{"formula": "ordered Sn0.5Ge0.5Se2", "sg": "P-42c, tetragonal", "xc": "r²SCAN+rVV10", "cv at 298 K [J g⁻¹ K⁻¹]": 0.279}
{"formula": "TaOBr3", "sg": "C2/m, monoclinic", "xc": "r²SCAN+rVV10", "cv at 298 K [J g⁻¹ K⁻¹]": 0.260}
{"formula": "CoBr2", "sg": "P-3m1, trigonal", "xc": "r²SCAN+U+rVV10", "cv at 298 K [J g⁻¹ K⁻¹]": 0.330}
{"formula": "Ag2CdSnS4", "sg": "I-42m, tetragonal", "xc": "r²SCAN+rVV10", "cv at 298 K [J g⁻¹ K⁻¹]": 0.321}
{"formula": "AgBiO2", "sg": "P2_1/m, monoclinic", "xc": "r²SCAN+rVV10", "cv at 298 K [J g⁻¹ K⁻¹]": 0.246}
{"formula": "SrHg2O2Cl2", "sg": "P2_1/c, monoclinic", "xc": "DFT-r2SCAN", "cv at 298 K [J g⁻¹ K⁻¹]": 0.265}
{"formula": "LiInSiO4", "sg": "Pnma, orthorhombic", "xc": "DFT-r2SCAN", "cv at 298 K [J g⁻¹ K⁻¹]": 0.572}
{"formula": "CdSO4", "sg": "Cmcm", "xc": "DFT-r2SCAN", "cv at 298 K [J g⁻¹ K⁻¹]": 0.480}
{"formula": "Na2CuScF7", "sg": "Pnma", "xc": "DFT-r2SCAN", "cv at 298 K [J g⁻¹ K⁻¹]": 0.823}
{"formula": "BaZnO2", "sg": "P3_121, trigonal", "xc": "DFT-r2SCAN", "cv at 298 K [J g⁻¹ K⁻¹]": 0.368}
{"formula": "SnGeO3", "sg": "C2/c, monoclinic", "xc": "DFT-r2SCAN", "cv at 298 K [J g⁻¹ K⁻¹]": 0.407}
{"formula": "AgGeTeO6", "sg": "C2/c, monoclinic", "xc": "DFT-r2SCAN", "cv at 298 K [J g⁻¹ K⁻¹]": 0.404}
{"formula": "CaAl2Si2-type BaMg2As2", "xc": "r²SCAN+rVV10", "cv at 298 K [J g⁻¹ K⁻¹]": 0.349}
{"formula": "αII-VO(PO4)", "xc": "r²SCAN+rVV10", "cv at 298 K [J g⁻¹ K⁻¹]": 0.684}
{"formula": "Li2ZrTeO6", "sg": "R3, rhombohedral", "xc": "DFT-r2SCAN", "cv at 298 K [J g⁻¹ K⁻¹]": 0.561}
{"formula": "Ag2NiGeS4", "sg": "P1, triclinic", "xc": "DFT-r2SCAN", "cv at 298 K [J g⁻¹ K⁻¹]": 0.383}
{"formula": "AgGa5S8", "sg": "P-42m, tetragonal", "xc": "DFT-r2SCAN", "cv at 298 K [J g⁻¹ K⁻¹]": 0.437}
{"formula": "Mg3SbN", "sg": "Pm-3m", "xc": "DFT-r2SCAN", "cv at 298 K [J g⁻¹ K⁻¹]": 0.516}
{"formula": "BaYCo2O5", "sg": "P1, triclinic", "xc": "r²SCAN+U", "cv at 298 K [J g⁻¹ K⁻¹]": 0.440}
{"formula": "Zn3MnTe4", "sg": "P-43m", "xc": "r²SCAN+rVV10", "cv at 298 K [J g⁻¹ K⁻¹]": 0.252}
{"formula": "SbO2F", "sg": "Cc, monoclinic", "xc": "DFT-r2SCAN", "cv at 298 K [J g⁻¹ K⁻¹]": 0.438}